Cu (Fm-3m), randomly placed Ar atoms on Cu sites, 2.9 per 100 lattice sites by GGA-PBEsol (remark: the lattice partly rebuilt itself on relaxing; a cell changed shape, which a film might not allow) -> closest Ar···Ar contact 2.65 Å, minimum interatomic distance r_min for Ar-Cu pairs 2.39 Å, closest Cu···Cu contact 2.25 Å